Within r2SCAN meta-GGA, an O atom (bonded to 2 In and 2 Zn; 3.40 Å from the defect) at an O vacancy (charge +2; the missing O was bonded to 2 In and 1 Ga; nearest metals In at 2.5 Å, Ga at 3.0 Å, In at 3.0 Å, Zn at 3.1 Å and In at 3.3 Å) in amorphous InGaZnO4 of low density (5.53 g/cm³) (remark: not checked against measurements; a learned potential made the glass; without the cell's charged background, about 0.2 eV higher per unit of positive charge; with the core hole its sign may differ) is found to have an initial-state O 1s core-level binding energy shift relative to the O average in the defect-free film of -0.16 eV and a ΔEB(O 1s, initial state) with respect to the same site in the defect-free cell of 0.21 eV.